{"formula": "Sr2Pt3AuSi4", "sg": "P-4m2", "xc": "r2SCAN meta-GGA", "L*": 81, "a*": 1, "b*": 9, "chroma in the CIE L*a*b* colour space": 9}
{"formula": "Ba2Cu2Ga", "sg": "R-3m", "xc": "r2SCAN+rVV10", "L*": 75, "a*": 0.00, "b*": 3, "chroma in the CIE L*a*b* colour space": 3}
{"formula": "Rh18Zn11B8", "sg": "P4/mbm", "xc": "r2SCAN meta-GGA", "L*": 76, "a*": 1, "b*": 3, "chroma in the CIE L*a*b* colour space": 3}
{"formula": "ScCu2Zn5", "sg": "Immm", "xc": "r2SCAN meta-GGA", "L*": 82, "a*": 3, "b*": 1, "chroma in the CIE L*a*b* colour space": 4}
{"formula": "MgAuAl", "sg": "P-62m", "xc": "r2SCAN meta-GGA", "L*": 90, "a*": 0.00, "b*": 10, "chroma in the CIE L*a*b* colour space": 10}
{"formula": "La3Rh2IrSn3", "sg": "P-62m", "xc": "r2SCAN meta-GGA", "L*": 75, "a*": -3, "b*": -2, "chroma in the CIE L*a*b* colour space": 3}
{"formula": "ZrAgAuZn", "sg": "F-43m", "xc": "r2SCAN meta-GGA", "L*": 72, "a*": -2, "b*": 5, "chroma in the CIE L*a*b* colour space": 6}
{"formula": "Sc2Pt3Al", "sg": "R-3m", "xc": "r2SCAN meta-GGA", "L*": 75, "a*": 3, "b*": -4, "chroma in the CIE L*a*b* colour space": 5}
{"formula": "WNi6Al", "sg": "P4/mmm", "xc": "r2SCAN meta-GGA", "L*": 83, "a*": 3, "b*": 0.00, "chroma in the CIE L*a*b* colour space": 3}
{"formula": "In2Sn5Bi2", "sg": "C2/m", "xc": "r2SCAN+rVV10", "L*": 92, "a*": 0.00, "b*": -1, "chroma in the CIE L*a*b* colour space": 1}
{"formula": "Y5Mg4Ga", "sg": "P4/mmm", "xc": "r2SCAN meta-GGA", "L*": 78, "a*": 1, "b*": 0.00, "chroma in the CIE L*a*b* colour space": 1}
{"formula": "MgPtZn", "sg": "Imma", "xc": "r2SCAN meta-GGA", "L*": 83, "a*": 0.00, "b*": 9, "chroma in the CIE L*a*b* colour space": 9}